First-principles data

With PBE0-D3(BJ)//ωB97X-D3(BJ), we obtain for the gas-phase ion-pair formation e⁻ + BH(NEtMe) → BH⁻ + NEtMe⁺ (rearranged) + e⁻ (remark: not checked against measurements) a thermochemical threshold energy at 0 K of 9.75 eV. Calculations on near-interfacial V_O defect with one S atom added, a-SiO2 on a-InGaZnO4, model #2 (3.2 Å into the amorphous InGaZnO4 from interface 1) with r2SCAN (remark: one site in one model; not checked against measurements) yield a binding energy (positive if bound) relative to a free S atom (charge 0 before and after) of 5.08 eV and a binding energy (positive if bound) relative to a free S atom (Fermi level at the CBM of amorphous InGaZnO4) of 5.08 eV. Calculations on the aqueous conversion of [GaF4(H2O)2]⁻ (octahedral, singlet) to [GaF4]⁻ (tetrahedral, singlet) (balanced by liquid water) with LC-ωPBE-D3(BJ)/SMD//B3LYP-D4 with no outer waters (remark: not checked against measurements) yield a standard Gibbs energy change at 25 °C of -29.0 kJ/mol. Calculations on adsorbed AlF on the (111) surface of molybdenum (1.2 nm² cell) with rev-vdW-DF2 (remark: at best metastable in rev-vdW-DF2) yield a work function (12.5 per nm²) of 5.12 eV and a mean Bader charge per adsorbate (12.5 per nm²) of 0.40 e. With LAK on r2SCAN geometries, we obtain for a Zn atom (neighbours O at 1.86 and 1.89 Å; nearest metal Zn at 2.65 Å; 2.22 Å from the defect) with the most spin in its sphere at an O vacancy holding one H (charge 0; as H on metal; the missing O was bonded to 1 In and 3 Zn; nearest metals Zn at 2.0 Å, Zn at 2.2 Å, Zn at 2.3 Å, In at 2.4 Å and Zn at 2.7 Å) in non-crystalline In-Zn oxide of metal composition In:Zn = 1:2 (remark: a learned potential made the glass; it may ionize in a larger cell; this form is never the stable one in HSE06) a net s spin on the atom (in its PAW sphere) of 0.066 electrons, a net p spin on the atom (in its PAW sphere) of 0.064 electrons and a net d spin on the atom (in its PAW sphere) of 0.016 electrons. Calculations on shear displacement of 1/2[1-11] across the (110) slip plane in nickel monoaluminide (Pm-3m, cubic) with PBEsol on r2SCAN geometries (remark: not checked against measurements) yield a unstable stacking fault energy (also relaxed sideways) of 755 mJ/m². With r2SCAN+rVV10//rev-vdW-DF2, we obtain for the reaction AlH2(CH3)* → AlH2* + CH3* on Al-terminated RuAl(100) (remark: the same calculation in rev-vdW-DF2 missed its lab check) an activation barrier from the adsorbed reactant of 1.44 eV and an energy of the transition state relative to the gas-phase reactant of -1.22 eV. With RPBE + dilute-defect thermodynamics, we obtain for a palladium antisite on the silicon site in dipalladium silicide (P-62m, hexagonal) (the 2c Si site) (remark: not checked against measurements; the crystal distorts easily, so it may depend on the cell; a host atom left its site as it relaxed; may depend on the cell's size) an effective formation energy at low temperature (stoichiometric crystal) of 1.20 eV. With optB88-vdW//rev-vdW-DF2, we obtain for an adlayer of CuCp on Al-terminated θ-CuAl2(001) (1.46 nm² cell) (remark: not checked against measurements) a mean formation energy per adsorbate (0.7 per nm², against Cu(s), CH4(g) and H2(g)) of 5.32 eV, a mean formation energy per adsorbate (1.4 per nm², against Cu(s), CH4(g) and H2(g)) of 5.30 eV, a mean formation energy per adsorbate (2.1 per nm², against Cu(s), CH4(g) and H2(g)) of 5.27 eV, a mean formation energy per adsorbate (2.7 per nm², against Cu(s), CH4(g) and H2(g)) of 5.24 eV, a mean formation energy per adsorbate (3.4 per nm², against Cu(s), CH4(g) and H2(g)) of 5.37 eV and a mean formation energy per adsorbate (4.1 per nm², against Cu(s), CH4(g) and H2(g)) of 5.48 eV. Calculations on a free-standing (011) film of 8 cation layers cut from polar orthorhombic (Pca21) Hf0.5Zr0.5O2 (polar axis c, Hf and Zr in alternate planes, with 1 × (O replaced by N on the positive face and O replaced by F on the negative face) per 37 Å² cell) with r2SCAN+rVV10 (remark: not checked against measurements) yield a mean bond length in cation layer 1 (counted from the polarization's positive face) of 2.082 Å, a mean bond length in cation layer 2 (counted from the polarization's positive face) of 2.158 Å, a mean bond length in cation layer 3 (counted from the polarization's positive face) of 2.147 Å, a mean bond length in cation layer 4 (counted from the polarization's positive face) of 2.138 Å, a mean bond length in cation layer 5 (counted from the polarization's positive face) of 2.138 Å and a mean bond length in cation layer 6 (counted from the polarization's positive face) of 2.137 Å. With r2SCAN+rVV10//rev-vdW-DF2, we obtain for O–Si bond scission of SiO* to O* + Si* over W(110) (remark: not checked against measurements) a reaction energy (each species adsorbed separately) of -1.26 eV. Calculations on the H⁻ + PH(NCO)⁺ ion-pair channel of gas-phase PH2(NCO) under electron impact with B2GP-PLYP-D3(BJ)//ωB97X-D3(BJ) (remark: not checked against measurements) yield a thermochemical threshold energy at 0 K of 11.17 eV. Calculations on tantalum on the zirconium site in monoclinic zirconium(IV) oxide with DD-RSH-CAM (remark: spin-orbit coupling matters here, and is left out; less sure for a partly filled d or f shell; a lower state may be missing; this method missed its lab check) yield a transition level above valence band (+1/0) of 5.24 eV, a transition level below conduction band (+1/0) of 1.05 eV, a transition level above valence band (0/-1) of 5.96 eV and a transition level below conduction band (0/-1) of 0.33 eV. With r2SCAN-D4//ωB97X-D3(BJ), we obtain for the product complex of the gas-phase protolysis Rh(C2H4)2(acac) + HCl → Rh(C2H4)2Cl + Hacac (singlet; Hacac: acetylacetone (enol), acac: acetylacetonate) (remark: not checked against measurements) an enthalpy at 298 K relative to the separated reactants of -41.9 kJ/mol. Calculations on an N vacancy close to the Si3N4/GaN interface for the two polar orientations of GaN (1.2 Å into the amorphous Si3N4 from interface 1, the Ga face, (0001), of GaN against Si3N4, total charge +1, reaction: the N vacancy + H2 → 2 H on its cations) with r2SCAN (remark: one path at one site in one model; only H's modes are counted; not checked against measurements) yield a zero-point correction to the forward barrier (with hydrogen) of -0.041 eV, a zero-point correction to the forward barrier (with deuterium) of -0.029 eV, a zero-point correction to the reverse barrier (with hydrogen) of -0.088 eV, a zero-point correction to the reverse barrier (with deuterium) of -0.063 eV, a zero-point correction to the reaction energy (with hydrogen) of 0.048 eV and a zero-point correction to the reaction energy (with deuterium) of 0.034 eV. With r2SCAN on r2SCAN+rVV10 geometries, we obtain for one Ne atom in silicon oxycarbide (amorphous, 9 at% C, 0 at% H, model formula Si42C10O64) (at one cell's lowest site, centred 3.09 Å from the nearest atom of the undisturbed glass, closest contact Ne to O 3.10 Å) (remark: not checked against measurements; the glass is a bond-switching model) a solution energy (from the free gas, negative if bound) of -0.06 eV. Calculations on nitrogen on the oxygen site adjacent to the hydrogen interstitial in zircon-type hafnium(IV) silicate (charge -1, spin 1/2, about C1 symmetry, nucleus: O with 1 Si at 1.60 Å and 2 Hf at 2.18 to 2.22 Å, 2.18 Å from the atom with the most spin) with r2SCAN on HSE06 geometries (remark: this charge is never the stable one; the sign means little, as η is near 1) yield a quadrupole coupling eQVzz/h of ¹⁷O of 2.67 MHz. Calculations on the AlCl2⁺ + H + 2e⁻ channel in electron ionization of gaseous AlHCl2 with PBE0-D3(BJ)//ωB97X-D3(BJ) (remark: not checked against measurements) yield a thermochemical threshold energy at 0 K of 11.29 eV. With DD-PBE0 + transition-state theory with r2SCAN prefactors, we obtain for an O vacancy in amorphous InGaZnO4 of low density (5.53 g/cm³) (168-atom sample no. 6) (remark: a learned potential made the glass; not checked against measurements) a log10 of the defect's diffusivity in cm²/s (charge +2, at 100 °C) of -20.2, a log10 of the defect's diffusivity in cm²/s (charge +2, at 200 °C) of -16.4, a log10 of the defect's diffusivity in cm²/s (charge +2, at 300 °C) of -13.8 and a log10 of the defect's diffusivity in cm²/s (charge +2, at 400 °C) of -12.0. Calculations on zirconium on the hafnium site adjacent to the hydrogen interstitial in monoclinic hafnium(IV) oxide (charge -1, C1 symmetry, local vibrational mode: the 2nd highest of 3) with r2SCAN yield a share of the mode's kinetic energy (on the defect's H) of 0.98. With HSE06 on r2SCAN geometries, we obtain for a Zn atom (neighbours O at 1.96, 1.97, 1.99 and 2.06 Å; nearest metal Zn at 3.03 Å; 4.07 Å from the defect) at an O vacancy (charge +1; the missing O was bonded to 1 In, 1 Ga and 1 Zn; nearest metals In at 1.9 Å, Zn at 2.2 Å, Ga at 2.8 Å, Zn at 3.1 Å and Zn at 3.3 Å) in amorphous In-Ga-Zn-O (In:Ga:Zn = 1:1:4) (remark: a learned potential made the glass; it may ionize in a larger cell; this form is never the stable one in HSE06) a net s spin on the atom (in its PAW sphere) of 0.005 electrons, a net p spin on the atom (in its PAW sphere) of 0.003 electrons and a net d spin on the atom (in its PAW sphere) of 0.000 electrons. Calculations on the reaction Co(CO)3(NO)* → Co(CO)3* + NO* on Co/Si-terminated CoSi(100) precovered with 6.8 Cl per nm² (1.17 nm² cell) with harmonic transition-state theory on r2SCAN+rVV10//rev-vdW-DF2 (remark: the same calculation in rev-vdW-DF2 missed its lab check on clean surfaces' barriers; the surface itself rearranges; the layer rearranges into a higher form than its reference, and a lower one may exist; the slab's lower magnetic state isn't used; may be too fast, as any rise to the separated fragments isn't counted) yield a log10 of the reaction probability per collision from the gas (300 °C, if the layer doesn't block it) of -1.7. Calculations on the C11b MoSi2 (307)[010] symmetric tilt grain boundary with r2SCAN (remark: not checked against measurements; the cut leaves faces that lie above the crystal's plain ones) yield a work of separation of 3.68 J/m². Calculations on the reaction Si-H + NH3 → Si-NH2 + H2 of one molecule with one Si-H bond in amorphous silicon nitride with 20 at.% incorporated H (SiN:H, simulated as Si44N62H26) (at one 1.49 Å bond picked for a low product, with the attacked Si bonded to 1 H and 3 N, and the leaving H to 1 Si, with the molecule beside it, before it reacts) with r2SCAN+rVV10 (remark: the glass is a bond-switching model) yield a distance from the attacked Si to the leaving H of 1.49 Å, a distance from the attacked Si to the molecule's N of 6.67 Å, a distance from the molecule's N to the transferred H of 1.02 Å and a distance from the leaving H to the transferred H of 5.48 Å.